Calculated properties

gallium nitride, manganese-vacancy pair (Mn_{Ga}–V_{Ga}), charge -2, spin 3/2, about Cs symmetry, nucleus: Ga with 4 N at 1.94 to 1.95 Å, 3.2 Å from the atom with the most spin, mean of 2 alike, the higher in isotropic coupling's size of 2 such by HSE (remark: may be spin-contaminated; the isotropic part lacks core polarization) -> principal value of A(⁶⁹Ga) closest to zero 14.2 MHz, intermediate-magnitude principal value of the ⁶⁹Ga hyperfine tensor 15.5 MHz, ⁶⁹Ga A-tensor eigenvalue of largest magnitude 18.8 MHz